Compound & Space group & System & Method & Formation energy [eV per atom] & measured \\
\hline
NaLu5C2O4 & Cmmm & - & r2SCAN meta-GGA & -2.38 & - \\
YPtGe3 (yttrium platinum germanide) & Cmmm, No. 65 & - & r2SCAN meta-GGA & -0.66 & - \\
manganese carbodiimide & Pnnm, No. 58 & - & r2SCAN meta-GGA & -0.25 & - \\
LiIrF6 (lithium iridium fluoride) & R-3, No. 148 & - & r2SCAN meta-GGA & -2.09 & - \\
Sr2Cu3O5 (strontium copper oxide) & Cmmm, No. 65 & - & r2SCAN meta-GGA & -1.70 & - \\
CoH3O5Ti & Cm, No. 8 & - & r²SCAN+rVV10 & -1.76 & - \\
ClNaO2Te & P21/m, No. 11 & - & HSE06 hybrid DFT & -1.32 & - \\
LiBe2GaSe4 (lithium beryllium gallium selenide) & I-4, No. 82 & - & HSE06 hybrid DFT & -0.96 & - \\
KCu3O2 & R3m & - & r2SCAN meta-GGA & -0.74 & - \\
BF5Pb & P-421m, No. 113 & - & r2SCAN meta-GGA & -2.81 & - \\
Pb2LuNbO6 (lead lutetium niobium oxide) & R3, No. 146 & - & HSE06 hybrid DFT & -2.33 & - \\
intermetallic LaNi4Sn2 & I4/mcm, No. 140 & - & DFT (PBE) & -0.42 & - \\
barium thorate & Pm-3m, No. 221 & - & r2SCAN meta-GGA & -3.53 & - \\
Co2Si & Pnma & - & r2SCAN meta-GGA & -0.32 & formation enthalpy = -115 kJ/mol (298 K) \\
AgClSb & P-3m1, No. 164 & - & r²SCAN+rVV10 & -0.39 & - \\
Hf2Os2Ir4B & Imm2 & - & r2SCAN meta-GGA & -0.73 & - \\
lutetium oxyiodide & P4/nmm, No. 129 & - & r²SCANh & -2.95 & - \\
ClS3 & C2/m, No. 12 & - & r²SCAN+D3 & -0.01 & - \\
BaOs4B4 & P42/n & - & DFT (PBE) & -0.15 & - \\
K2MoBr5 & P4/mmm & - & r²SCAN+rVV10 & -1.31 & - \\
CLi5N3 & Cm, No. 8 & - & r2SCAN meta-GGA & -0.58 & - \\
Fe2I2O & I4/mmm, No. 139 & - & r2SCAN meta-GGA & -0.71 & - \\
CaPdF6 (calcium palladium fluoride) & Fm-3m, No. 225 & - & r2SCAN meta-GGA & -2.50 & - \\
LiCu2F6 (lithium copper fluoride) & P42/mnm, No. 136 & - & r2SCAN meta-GGA & -2.10 & - \\
NaHf2N3 (sodium hafnium nitride) & P-3m1, No. 164 & - & DFT (PBE) & -1.40 & - \\
ThNiSi2 (thorium nickel silicide) & Cmcm, No. 63 & - & BEEF-vdW & -0.83 & - \\
CoCr2Se4 (cobalt chromium selenide) & C2/m, No. 12 & - & r2SCAN meta-GGA & -0.68 & - \\
Se4SiSr2 & P21/m, No. 11 & - & HSEsol & -1.56 & - \\
Cs2NaCo(CN)6 & Fm-3m & - & r2SCAN meta-GGA & -0.24 & - \\
La3MnI3 (lanthanum manganese iodide) & P21/m, No. 11 & - & DFT (PBE) & -0.85 & - \\
Ca3Sb2 & I-4 & no spin & r²SCAN+rVV10 & -1.13 & Ca3Sb2 (La2O3 type (D5_2), P-3m1): formation enthalpy = -728 kJ/mol (298 K) \\
YScCl3 (yttrium scandium chloride) & C2/m, No. 12 & - & HSEsol & -2.00 & - \\